Simulation summary

formula; symmetry; case; theory; result
SrCu2O4; I4_1/a; -; PET-OMat-S (machine-learned potential); volume 12 Å^3/atom
ScPtPd2; P4/mmm; -; HSE; "stiffness matrix element C13 131.1 GPa; stiffness matrix element C33 234.3 GPa; stiffness matrix element C44 97.74 GPa; Poisson's ratio (Voigt–Reuss–Hill average) 0.313; polycrystalline longitudinal elastic wave velocity vl 4.738 km/s; aggregate shear-wave velocity VS 2.472 km/s"
BaLi2Te2; I4/mmm; -; GGA-PBEsol; "directionally averaged hole effective mass (harmonic mean) 0.446 mₑ; Hill shear modulus 18.44 GPa; Hill-averaged Young's modulus 46.56 GPa; stiffness matrix element C11 68.16 GPa; stiffness matrix element C12 10.77 GPa"
RbScTe2; P6_3/mmc; +0.8% biaxial strain in the (0001) plane; HSE; calculated lowest direct band-gap energy E_dir 2.358 eV